According to DFT-HSE06, the (001) surface of ScTiP in P4/nmm (14.1 Å film) has an average DOS within approximately ±0.2 eV of the Fermi level of 0.573 states/eV per atom. At the AM05 level, a Fe(0001) slab in R-3m (slab thickness = 7.7 Å) shows an average DOS within approximately ±0.2 eV of the Fermi level of 1.474 states/eV per atom, a near-E_F spin polarization of 7.49 % and a maximum site-projected spin moment of 1.278 μ_B. At the DFT-PBEsol level, a Sc2PdAg(1 1 0) slab in Fm-3m (slab thickness = 7.0 Å) shows an average DOS within approximately ±0.2 eV of the Fermi level of 0.910 states/eV per atom. According to HISS, a Sc6ZnSe5(0 1 0) slab in C2/m (slab thickness = 11.4 Å) has an average DOS within approximately ±0.2 eV of the Fermi level of 0.379 states/eV per atom. According to DFT-PBEsol, a Nb2W5(10-11) slab in R-3m (slab thickness = 7.6 Å) has an average DOS within approximately ±0.2 eV of the Fermi level of 0.908 states/eV per atom. At the DFT-PBEsol level, the (001) surface of BaAuGe2 in Cmcm (11.2 Å film) shows an average DOS within approximately ±0.2 eV of the Fermi level of 0.525 states/eV per atom. At the DFT-r2SCAN level, a Sr4Sb2N(1 0 0) slab in I4/mmm (slab thickness = 5.0 Å) (remark: doubtful) shows an average DOS within approximately ±0.2 eV of the Fermi level of 0.952 states/eV per atom. At the r2SCAN+SOC level, an Au2GeSb(11-20) slab in R-3m (slab thickness = 5.9 Å) shows an average DOS within approximately ±0.2 eV of the Fermi level of 0.505 states/eV per atom. At the HISS level, an IrPt8(1 1 0) slab in I4/mmm (slab thickness = 17.6 Å) shows an average DOS within approximately ±0.2 eV of the Fermi level of 1.094 states/eV per atom. According to DFT-r2SCAN, an IrGe(1 0 0) slab in Pnma (slab thickness = 5.6 Å) (remark: doubtful) has an average DOS within approximately ±0.2 eV of the Fermi level of 0.631 states/eV per atom. According to DFT-PBEsol, PdNi6 in R-3m has an average DOS within approximately ±0.2 eV of the Fermi level of 1.658 states/eV per atom, a near-E_F spin polarization of -78.11 %, a polycrystalline shear modulus in the Voigt-Reuss-Hill approximation of 99.85 GPa, an isotropic Young's modulus in the Voigt–Reuss–Hill (VRH) scheme of 260.6 GPa, a C11 of 382.7 GPa and a C12 of 157.2 GPa. According to DFT (LDA), an Ir3Rh(1 1 1) slab in Pm-3m (slab thickness = 13.2 Å) (remark: doubtful) has an average DOS within approximately ±0.2 eV of the Fermi level of 1.163 states/eV per atom. According to DFT-r2SCAN, a Mg3Y3RhPd2(10-10) slab in P-62m (slab thickness = 12.6 Å) has an average DOS within approximately ±0.2 eV of the Fermi level of 0.687 states/eV per atom. At the DFT (LDA) level, an Y3NiGa3Si2(10-10) slab in P-62m (slab thickness = 5.9 Å) shows an average DOS within approximately ±0.2 eV of the Fermi level of 0.346 states/eV per atom. According to HSE12+SOC, the (100) surface of Y2IrNi in P21/m (10.4 Å film) has an average DOS within approximately ±0.2 eV of the Fermi level of 0.385 states/eV per atom. At the DFT-PBEsol level, a Ca3Al2Si2(1 0 0) slab in Immm (slab thickness = 10.2 Å) shows an average DOS within approximately ±0.2 eV of the Fermi level of 0.770 states/eV per atom. According to DFT-PBEsol, a RhGe4(10-10) slab in P3121 (slab thickness = 3.6 Å) has an average DOS within approximately ±0.2 eV of the Fermi level of 0.456 states/eV per atom. At the DFT-PBEsol level, the (110) surface of HfTiNbSn in P4mm (4.9 Å film) shows an average DOS within approximately ±0.2 eV of the Fermi level of 1.353 states/eV per atom. At the DFT-r2SCAN level, the (010) surface of Ti5NbIr6 in Immm (10.5 Å film) shows an average DOS within approximately ±0.2 eV of the Fermi level of 0.537 states/eV per atom. According to DFT-r2SCAN, the (010) surface of V2IrTe6 in C2/m (7.9 Å film) has an average DOS within approximately ±0.2 eV of the Fermi level of 0.482 states/eV per atom, a near-E_F spin polarization of 55.10 % and a maximum site-projected spin moment of 2.102 μ_B. According to DFT-PBEsol, a slab model of the (110) surface of MgRu2Al3 (≈9-Å-thick layer with the outermost Al substituted by In, indices in the ordered crystal's lattice basis) (remark: doubtful) has an average DOS within approximately ±0.2 eV of the Fermi level of 0.672 states/eV per atom. At the r2SCAN+rVV10 level, TiCuAl in P-6m2 shows an average DOS within approximately ±0.2 eV of the Fermi level of 0.703 states/eV per atom and an average band velocity magnitude at E_F of 3.280 10⁵ m/s. According to DFT-r2SCAN, PuOF in P4/nmm (remark: doubtful) has an average DOS within approximately ±0.2 eV of the Fermi level of 0.677 states/eV per atom and a near-E_F spin polarization of 100 %. According to HISS, the (101) surface of Sc2Rh4Pt2B in I4/mmm (18.4 Å film) has an average DOS within approximately ±0.2 eV of the Fermi level of 0.558 states/eV per atom.